crystal, system, functional, remark, "ZPE correction to the activation barrier, relative to the adsorbed state [eV]", "ZPE correction to the transition state energy, referenced to the separated reactants [eV]"
"H-covered Si(001)-2×1, strained by +1.5% in its plane", "reaction Si3H8(g) + H* → SiH3* + Si2H6(g) (exchange with a surface group; the molecule's Si atom gives one of its own H atoms to the leaving group, and takes the surface's) at a surface Si atom, 2.44 nm² cell", r2SCAN+rVV10, the saddle covers only part of the step, -0.08, -0.05